Computed values

Crystal & Symmetry & System & Theory & Remark & Result \\
\hline
V$_2$TaNb$_2$C$_5$ & C2/m & neutral vanadium vacancy, 30-atom cell & r2SCAN & - & electronic density of states near the Fermi level (within about 0.4 eV) 0.335 states/eV per atom \\
Bi$_6$MoO$_{12}$ & R$\bar{3}$ & - & DD-r²SCANH & - & calculated largest gap near E$_F$ 3.208 eV; calculated E$_{LUMO}$ − E$_{HOMO}$ 3.208 eV \\
TaV$_7$Cr$_2$Mn$_2$ & I4mm & - & r2SCAN & - & electronic density of states near the Fermi level (within about 0.4 eV) 0.840 states/eV per atom; enthalpy of mixing ΔH$_{mix}$ from the P4/mmm end members V$_4$CrMn and Ta$_4$CrMn 20.15 meV atom⁻¹ \\
KGeH$_3$ & P2$_1$/m & Sn incorporated on the Ge sublattice, 1 in 6 & LDA & doubtful: it includes the strain energy of another functional's geometry & substitution energy 0.4 eV \\